First-principles data

regular Si atom (as a self-trapping site) near the interface of HfO2/nitrided SiO2 on Si(001), 2.9 Å into the amorphous SiO2 from interface 3, the second interface of SiO2 with HfO2, at a site bonded to 4 O, Fermi level at the VBM of Si by HISS (remark: one site in one model; not checked against measurements) -> relative formation energy at q = 0, referenced to the neutral site as built 0.00 eV